Computed values

Within B2GP-PLYP-D3(BJ)//ωB97X-D3(BJ), gas-phase CFClI fragmenting into CFCl and atomic iodine (remark: not checked against measurements) is found to have a bond dissociation energy D_0 of 1.31 eV.